Formula; Space group; Functional; Optical dielectric constant (real part, 633 nm); Optical dielectric constant (imaginary part, 633 nm)
rhombohedral Cu2IrNiSc4; No. 166; DFT-r2SCAN; -0.51; 11